{"compound": "GaAl2P3", "space_group": "Immm", "system": "on the lattice of GaAl2As3", "method": "HSE06", "frequency of the lowest Γ-point optical mode (negative values denote imaginary frequencies) [1/cm]": -74.96}
{"compound": "MgZn₂S₃", "space_group": "Cmc2₁", "method": "r2SCAN", "frequency of the lowest Γ-point optical mode (negative values denote imaginary frequencies) [1/cm]": 74.81, "average ε_∞": 4.766, "static refractive index n(0) averaged over directions": 2.183}
{"compound": "ZrSi2", "space_group": "Cmcm", "method": "r2SCAN", "frequency of the lowest Γ-point optical mode (negative values denote imaginary frequencies) [1/cm]": 154.8}
{"compound": "HgCd₃SeTe₃", "space_group": "P3m1", "method": "PET-OMAD-S+D3(BJ) (machine-learned potential)", "frequency of the lowest Γ-point optical mode (negative values denote imaginary frequencies) [1/cm]": 12.95}
{"compound": "Cs₂Cu₂SSe", "space_group": "Amm2", "method": "r2SCAN+D3(BJ)-ATM", "frequency of the lowest Γ-point optical mode (negative values denote imaginary frequencies) [1/cm]": 25.24, "average ε_∞": 4.036, "static refractive index n(0) averaged over directions": 2.009}
{"compound": "Y₂AuGe", "space_group": "Amm2", "method": "PET-OMAD-S (machine-learned potential)", "frequency of the lowest Γ-point optical mode (negative values denote imaginary frequencies) [1/cm]": 87.18}
{"compound": "GaSnSe₃", "space_group": "P-31m", "method": "r2SCAN+D3(BJ)", "frequency of the lowest Γ-point optical mode (negative values denote imaginary frequencies) [1/cm]": 38.71}
{"compound": "Ni₂AuPb", "space_group": "P4/mmm", "method": "HSE06", "frequency of the lowest Γ-point optical mode (negative values denote imaginary frequencies) [1/cm]": 54.89}
{"compound": "TaRu₂Pt", "space_group": "I-4m2", "method": "HSE06", "frequency of the lowest Γ-point optical mode (negative values denote imaginary frequencies) [1/cm]": 132.5}
{"compound": "LiNbO3-type ZnSnO3", "space_group": "R3c", "system": "+4.5% uniaxial strain along [1-100]", "method": "r2SCAN", "frequency of the lowest Γ-point optical mode (negative values denote imaginary frequencies) [1/cm]": 105.1, "average ε_∞": 4.429, "static refractive index n(0) averaged over directions": 2.105}
{"compound": "3R-indium(II) selenide", "system": "uniaxial [1-100] strain of -3%", "method": "HSE06+D3", "frequency of the lowest Γ-point optical mode (negative values denote imaginary frequencies) [1/cm]": 40.42}
{"compound": "L12 TaRh₃", "system": "shear strain of +6.75% between the [110] and [001] directions", "method": "PBEsol", "frequency of the lowest Γ-point optical mode (negative values denote imaginary frequencies) [1/cm]": 99.78}